{"formula": "φ-AgIn2", "case": "r2SCAN-relaxed structure", "xc": "DFT-PBEsol", "a-axis ρ₀λ figure of merit in the constant-mean-free-path approximation [×10⁻¹⁶ Ω m²]": 9.41, "resistivity–mean free path product for transport along c, constant-λ approximation [×10⁻¹⁶ Ω m²]": 9.96, "resistivity scaling figure of merit ρλ (constant-λ approximation, from orientation-averaged σ) [×10⁻¹⁶ Ω m²]": 9.58}
{"formula": "O interstitial in amorphous In-Zn-O (In:Zn = 2:1)", "case": "site that at defect charge 0 hosts a peroxo group, with two O–In bonds of 2.17 and 2.18 Å from one O and two of 2.14 and 2.26 Å from the other", "xc": "DFT (r2SCAN)", "remark": "a learned potential made the glass; not checked against measurements, and a related check on crystals missed; a single hole may be bound too weakly; one site in one model", "trap depth E_c − E_t (0/1-) [eV]": 0.35, "trap depth E_c − E_t (1-/2-) [eV]": 0.55, "trap level E_t − E_v (0/1-) [eV]": 0.57, "trap level E_t − E_v (1-/2-) [eV]": 0.37}
{"formula": "COOH(ads) → CO2(ads) + H(ads) on Mo(110) at an O precoverage of 10.7 nm⁻²", "case": "1.12 nm² surface supercell", "xc": "RPBE//rev-vdW-DF2", "remark": "the layer has a lower arrangement that the search missed; the barrier may be far too high, as the path may not begin at the reactant's lowest pose; the layer rearranges into a higher form than its reference, and a lower one may exist", "forward barrier E_a,fwd, referenced to the adsorbed reactant [eV]": 1.92, "ΔE_TS relative to the clean surface (gas-phase reference for both) [eV]": 1.26}
{"formula": "reaction AlCpI* → AlI* + (Cp)* on Al-terminated Al3Ti(110)", "xc": "rev-vdW-DF2", "length of the breaking Al-C bond in the transition state [Å]": 2.76, "imaginary frequency of the transition state (magnitude, rigid slab) [1/cm]": 17, "transition-state net Bader charge of the adsorbate [e]": -0.91, "ΔE_ZPE‡ for the forward reaction [eV]": -0.03}
{"formula": "amorphous SiO2", "case": "one Ne atom, at one cell's bottleneck, in a ring of 9 Si and 9 O atoms, centred 2.22 Å from the nearest atom of the undisturbed glass, closest contact Ne to O 2.41 Å", "xc": "PBE0-D3(BJ) on r2SCAN+rVV10 geometries", "remark": "not checked against measurements; a learned potential made the glass", "activation energy of permeability (peak of the lowest-barrier path across the glass, gas-phase reference) [eV]": 0.42, "migration barrier from the lowest-energy site to the highest saddle point on the most favorable path through the glass [eV]": 0.47}
{"formula": "the reaction CCC* → C2* + C* on Ru(10-15)", "xc": "RPBE//rev-vdW-DF2", "forward barrier E_a,fwd, referenced to the adsorbed reactant [eV]": 1.00}
{"formula": "the aqueous cleavage of the Si-N bond of SiF3-NHSiH3 (a cluster model of silicon nitride) by HF with acetic acid", "case": "3 further explicit waters, etchant at 1 mol/L, its parts already together, associative path", "xc": "ωB97M-V/SMD//B3LYP-D4", "remark": "this method missed its lab check", "ΔG of the reactant complex vs. separated reactants (25 °C) [kJ/mol]": 21.5, "G_rel of the Si–F bond-forming, H-transfer transition state TS1 (25 °C, zero at separated reactants) [kJ/mol]": 30.8, "free-energy difference at 25 °C (first intermediate, an adduct, minus separated reactants) [kJ/mol]": -2.2, "Gibbs energy ΔG at 25 °C of transition state 2 (2 hydrogen transfers) referenced to infinitely separated reactants [kJ/mol]": 8.1, "G(INT2, adduct) − G(separated reactants) at 25 °C [kJ/mol]": -24.7, "Gibbs free energy of TS3 (Si-O bond formation) relative to the separated reactants at 25 °C [kJ/mol]": -16.4}
{"formula": "gas-phase reaction SiPh(OMe)3 → SiHPh(OMe)2 + HCHO", "xc": "ωB97M(2)//PBE0-D3(BJ)", "remark": "not checked against measurements", "one-step enthalpic barrier at 298 K [kJ/mol]": 309.3}